DFT results

C-doped InN (P63mc, 2.78% of In sites substituted, 8.9×10²⁰ cm⁻³) (periodic array of neutral dopants, at the undoped r2SCAN lattice, second-lowest competing form, site symmetry 3m) was studied in DFT (r2SCAN) (remark: not checked against measurements), where its energy relative to the preferred form with site symmetry m equals 0.98 eV, its mean NN distance d_NN of C equals 1.588 Å, its shortest C nearest-neighbor distance equals 1.581 Å, its longest bond length around C equals 1.590 Å and its shift of C away from its nominal lattice site equals 0.02 Å.
Within hybrid DFT (HSE06), the (La_Hf + Nb_Hf) complex in m-HfO2 (charge +2, spin 1, about C1 symmetry, nucleus: O with 2 Hf at 2.04 to 2.09 Å, 1 O at 2.09 Å and 1 La at 2.35 Å, 6.05 Å from the atom with the most spin) is found to have an isotropic hyperfine parameter a for ¹⁷O of -29.4 MHz, a ¹⁷O anisotropic HFCC A_aniso (A∥ = A_iso + 2A_aniso) of -38.3 MHz, a C_Q(¹⁷O) of -7.59 MHz, a η_Q of 0.33, an atomic spin population (Voronoi partitioning) of 0.460 electrons and a N_s↑ − N_s↓ in the atom's PAW sphere of 0.010 electrons.
the gas-phase dissociation HfI(NMe2)2⁺ → HfI(NMe2) + NMe2⁺ (rearranged) was studied in ωB97M-V//ωB97X-D3(BJ) (remark: not checked against measurements), where its fragmentation energy at 0 K equals 3.71 eV.
Within hybrid DFT (HSE06), Ga on As's site near the interface of Al2O3 on cation-terminated In0.5Ga0.5As(001) (4.7 Å into the In0.5Ga0.5As from interface 2, the lower cation-terminated (001) face of In0.5Ga0.5As against Al2O3, at a site bonded to 2 Ga + 2 In) (remark: one site in one model; not converged with the cell's size; this method missed its lab check; includes rebonding) is found to have a vertical charge transition level above the In0.5Ga0.5As VBM (charge 0 → -1) of 0.84 eV, a relaxation energy after the vertical transition from charge 0 to -1 of 0.44 eV, a vertical charge transition level above the In0.5Ga0.5As VBM (charge -1 → 0) of 0.13 eV, a relaxation energy after the vertical transition from charge -1 to 0 of 0.27 eV and a mass-weighted displacement ΔQ between charge states 0 and -1 of 4.5 amu^½ Å.